We ran r2SCAN+U+rVV10 on monoclinic CrScCl6 (#5) and found that its magnetic moment is 0.4 μB per atom.
We ran r2SCAN on Sc2HfCo2 (Cmmm) and found that its magnetic moment is 0.0 μB per atom.
When TaCrP (P4/nmm) is calculated with r2SCAN, the magnetic moment is 0.0 μB per atom.
We ran r2SCAN on orthorhombic Gd2TeO6 (#19) and found that its magnetic moment is 0.0 μB per atom.
We ran r2SCAN on trigonal IrCrCaO6 (#163) and found that its magnetic moment is 0.0 μB per atom.
When orthorhombic Ga5Ni6Mn (#65) is calculated with r2SCAN, the magnetic moment is 0.0 μB per atom.
When Ac2CdMnO6 (C2/m) is calculated with r2SCAN+U, the magnetic moment is 0.0 μB per atom.
We ran r2SCAN+U on monoclinic MoGaSr2O6 (#14) and found that its magnetic moment is 0.1 μB per atom.